First-principles data

compound, system, theory, remark, thermochemical threshold Eth(0 K) [eV]
dissociative electron ionisation of isolated Nb(O)H2 to NbH2⁺ + O + 2e⁻ (cation rearranged), -, CCSD(T)//ωB97X-D3(BJ), not checked against measurements; a large triples correction, 15.07
the gas-phase dissociative ionization e⁻ + Zn(iPr) → Zn⁺ + iPr + 2 e⁻, -, CCSD(T)//ωB97X-D3(BJ), not checked against measurements, 9.80
the gas-phase dissociative ionization e⁻ + ZnEtPh → ZnEt + Ph⁺ + 2 e⁻, -, ωB97M-V//ωB97X-D3(BJ), not checked against measurements, 11.58
gas-phase dissociative ionization e⁻ + APTES → CH3CH2OSi(O)(OCH2CH3)CH2CH2CH2NH2⁺ (rearranged) + C2H5 + 2 e⁻, parent molecule: (3-aminopropyl)triethoxysilane, B2GP-PLYP-D3(BJ)//ωB97X-D3(BJ), not checked against measurements, 7.87
the gas-phase dissociative electron attachment e⁻ + Hf(SiMe3)(OMe)3 → Hf(OMe)3⁻ + SiMe3, -, r²SCAN-D4//ωB97X-D3(BJ), not checked against measurements, 2.36
gas-phase ion-pair dissociation e⁻ + ZnF(OH) → Zn(OH)⁺ + F⁻ + e⁻, -, B2GP-PLYP-D3(BJ)//ωB97X-D3(BJ), not checked against measurements, 10.52
reaction SnF(NH2)3(g) + e⁻ → Sn(NH2)3⁺(g) + F(g) + 2e⁻, -, r²SCAN-D4//ωB97X-D3(BJ), not checked against measurements; a structure keeps a stray imaginary mode, 11.65
the gas-phase dissociative electron attachment e⁻ + Rh(OMe)2 → Rh(OMe)⁻ + OCH3, -, B2GP-PLYP-D3(BJ)//ωB97X-D3(BJ), not checked against measurements; a ground state's spin is unsure, 2.10